First-principles data

1. NaAgMnTe2 (P3m1): r²SCAN+rVV10 shifted to the HSE06 gap computed onset above band gap 0.13 eV, onset of direct absorption at 10 per μm 2.72 eV, direct absorption at 589 nm 3.6 per μm, efficiency of an ideal solar cell 0.5 μm thick by direct absorption 24.1 %